Computed values

Q: What does r2SCAN meta-GGA give for Nb at the Si position in pyrite-type SiN2 (1 in 16)?
A: The a-axis length is 4.485 Å, the mean distance between the dopant and its 6 nearest neighbours is 2.080 Å and the volume change per atom is 3.065 %.

Q: What does PET-MAD-S 1.6 (machine-learned potential) give for Sc5SiSe2S2 in C2/m, No. 12?
A: The Voigt–Reuss–Hill shear modulus is 57.73 GPa, the E_Hill is 141.1 GPa, the largest normal-mode wavenumber at the simulation cell's Brillouin-zone center is 394.7 cm⁻¹, the energy relative to the composition-weighted average of Sc5SiSe4 and Sc5SiS4 in their I4/m forms is 10.12 meV per atom, the polycrystalline Poisson's ratio ν (Hill average) is 0.222 and the longitudinal wave velocity of the polycrystalline aggregate is 6.305 km/s.

Q: What does PBEsol+D3 give for the Ga2GeS(1 1 0) surface in I-42d, No. 122 (15.8 Å film) (remark: doubtful: it includes the strain energy of another functional's geometry)?
A: The specific surface energy is 0.83 J/m^2.

Q: What does GGA-PBEsol give for φ-AgIn2 in I4/mcm (remark: doubtful)?
A: The electronic density of states near the Fermi level (within about 0.4 eV) is 0.354 states/eV per atom.

Q: What does HSE06 hybrid DFT give for the In2SeS(1 1 0) surface in Pmn21, No. 31 (7.6 Å film)?
A: The specific surface energy is 0.45 J/m^2.

Task: estimate the HSE06 hybrid DFT result for the Ta-Pt-Al compound TaPt6Al in P4/mmm, No. 123.
Answer: electronic density of states near the Fermi level (within about 0.4 eV) 0.170 states/eV per atom

Q: What does r2SCAN meta-GGA give for neutral antisite Ge on the I sublattice (site 1 of 2) in Sr4GeTeI2 in P2/m, No. 10 (32-atom cell, from the pure elements)?
A: The formation enthalpy is 3.49 eV.

Task: estimate the GGA-PBEsol result for the Ca-Sc-Pd compound CaSc2Pd2 in P4/mbm, No. 127.
Answer: compression modulus 78 GPa